DFT results

With r²SCAN+rVV10, we obtain for the etch step (*C)3SiH + H2O(g) → (*C)2SiH(OH) + *CH (H2O breaking the Si-C back bond) on 4H-SiC(0001) with a monolayer of H (one on each outermost Si atom) (simulation cell of 0.98 nm²) (remark: on the hexagonally stacked one of this polytype's two terraces) a Si-O distance at the transition state (a bond that the reaction forms) of 1.78 Å, a C-H distance at the transition state (a bond that the reaction forms) of 1.42 Å, a scissile O–H bond length in the transition structure of 1.17 Å, a scissile Si–C bond length in the transition structure of 2.36 Å and a transition-state imaginary frequency ν‡ (lower limit) of 1111 cm⁻¹.

Calculations on the etch step (*O)3SiF + H2O(g) + H2O(g) → (*O)2SiF(OH) + *OH + H2O(g) (H2O breaking the Si-O back bond, with a second H2O as the proton's relay) on hydroxylated α-cristobalite SiO₂(101) (4.9 OH/nm², single silanols) (simulation cell of 1.63 nm²) with r²SCAN+rVV10 yield a Si-O distance at the transition state (a bond that the reaction forms) of 1.71 Å, a O-H distance at the transition state (a bond that the reaction forms, shorter of two) of 0.98 Å, a O-H distance at the transition state (a bond that the reaction forms, longer of two) of 1.21 Å, a O-H distance at the transition state (a bond that the reaction breaks, shorter of two) of 1.23 Å, a O-H distance at the transition state (a bond that the reaction breaks, longer of two) of 2.23 Å and a scissile Si–O bond length in the transition structure of 1.79 Å.

Calculations on the etch step (*GeH)(*Si)2SiH + H2O(g) → (*GeH)(*Si)SiH(OH) + *SiH (H2O breaking the Si-Si back bond) on (100)-oriented Si₀.₅Ge₀.₅ with a 2×1 surface whose dimer atoms each carry one H (initial coordination shell of Si: H at 1.49 Å, two Si at 2.35 and 2.36 Å, Ge at 2.46 Å, rupture of the 2.36 Å bond, supercell area 1.22 nm²) with r²SCAN+rVV10 (remark: one random arrangement of the alloy) yield a Si-O distance at the transition state (a bond that the reaction forms) of 1.84 Å, a Si-H distance at the transition state (a bond that the reaction forms) of 2.01 Å, a scissile O–H bond length in the transition structure of 1.08 Å, a TS bond distance of the Si–Si bond cleaved in the reaction of 3.07 Å and a transition-state imaginary frequency ν‡ (lower limit) of 293 cm⁻¹.

With r²SCAN+rVV10, we obtain for the reaction SiMe2(nBu)(NMe2) → SiMe2(nBu)* + NMe2* (SiMe2(nBu)(NMe2) = butyl(dimethylamino)dimethylsilane) on amorphous HfO₂ surface bearing 6.7 OH groups per nm² (A = 1.19 nm² per cell) (remark: one patch of a glass that a learned potential made) a d_TS(Si–O) of the bond formed in the reaction of 1.76 Å, a d_TS(N–Hf) of the bond formed in the reaction of 2.24 Å, a d_TS(Si–N) of the bond cleaved in the reaction of 2.64 Å and a lower bound on ν_imag of the transition state of 90 cm⁻¹.

With r²SCAN+rVV10, we obtain for the etch step (*Si)2(*SiCl)SiCl + MeOH(g) → (*Si)2(*SiCl)Si(OCH3) + HCl(g) (MeOH replacing Cl) on chlorine-passivated Si(100)-2×1 surface with one chlorine atom on each dimer atom (simulation cell of 1.18 nm²) a Si-O distance at the transition state (a bond that the reaction forms) of 1.86 Å, a Cl-H distance at the transition state (a bond that the reaction forms) of 2.00 Å, a scissile O–H bond length in the transition structure of 1.00 Å and a scissile Si–Cl bond length in the transition structure of 2.58 Å.

With r²SCAN+rVV10, we obtain for the etch step (*N)2(*NH)SiCl + H2O(g) → (*N)2(*NH)Si(OH) + HCl(g) (H2O replacing Cl) on Cl/NH-terminated β-Si₃N₄(0001) (6.0 Cl/nm², 6.0 NH/nm²) (simulation cell of 1.50 nm²) a Si-O distance at the transition state (a bond that the reaction forms) of 1.86 Å, a Cl-H distance at the transition state (a bond that the reaction forms) of 2.01 Å, a scissile O–H bond length in the transition structure of 0.98 Å and a scissile Si–Cl bond length in the transition structure of 2.57 Å.